Computed values

alpha-WB in I41/amd, #141, uniaxial strain ∥ [110]: -3%
functional: r²SCAN
energy relative to the unstrained cell: 18.65 meV/atom
uniaxial stress, positive in tension: -19.23 GPa

S3 Te1 W2 in P3m1, #156, uniaxial strain ∥ [1-100]: +1%, transverse dimensions constant
functional: rev-vdW-DF2
electron effective mass: 0.43 electron masses